Simulation summary

Ta3N5 (Cmcm), +2.25% shear strain between [001] and [010] by DFT-r2SCAN => hole mass (harmonic mean over directions) 0.559 m_e, energy relative to the unstrained cell 2.529 meV/atom, shear stress 2.800 GPa
monoclinic Cs₂InSb (P2₁/m), +0.5% [010] uniaxial strain by DFT-r2SCAN => hole mass (harmonic mean over directions) 1.259 m_e, energy relative to the unstrained cell 0.105 meV/atom, uniaxial stress, positive in tension 0.134 GPa
orthorhombic lead sulphide (PbS) (Cmcm), pressure: 2 GPa by rev-vdW-DF2 => hole mass (harmonic mean over directions) 0.189 m_e, median energy of the optical transitions 2.974 eV; vs experimental value: PbS (Fm-3m) at ambient pressure: hole mass 0.1 m_e (approximate)
monoclinic C₂H₆Hg₂O₆S₂ (C2/c), pressure: 1.5 GPa by DFT (LDA) (remark: doubtful) => hole mass (harmonic mean over directions) 1.127 m_e
orthorhombic V₂MoO₈ (Cmm2), +0.75% [100] uniaxial strain by TASK => hole mass (harmonic mean over directions) 1.976 m_e
rhombohedral K₄BeAsP (R3m) by DFT-HSE06 (remark: doubtful) => hole mass (harmonic mean over directions) 2.445 m_e
monoclinic GaAl₆NAs₆ (Cm) by DFT-PBEsol (remark: doubtful: the gap is so narrow that the bands may be inverted) => hole mass (harmonic mean over directions) 0.360 m_e
triclinic C₆H₈B₂O₄ (P1̄) by TM (remark: doubtful) => hole mass (harmonic mean over directions) 1.695 m_e
monoclinic SiAsS₃ (C2/m) by r2SCAN+rVV10 => hole mass (harmonic mean over directions) 1.120 m_e, median energy of the optical transitions 4.455 eV
β-CuCNS (P6₃mc), -1.5% [112̄0] uniaxial strain by DFT-r2SCAN => hole mass (harmonic mean over directions) 0.835 m_e, energy relative to the unstrained cell 0.465 meV/atom, uniaxial stress, positive in tension -0.540 GPa
trigonal NaLiZnS₂ (P3m1), +0.75% biaxial strain parallel to (0001) by DFT-r2SCAN => hole mass (harmonic mean over directions) 0.792 m_e, energy relative to the unstrained cell 0.739 meV/atom, mean in-plane stress, positive in tension 0.859 GPa
CsSe3 (P-1) by DFT-PBEsol => hole mass (harmonic mean over directions) 1.724 m_e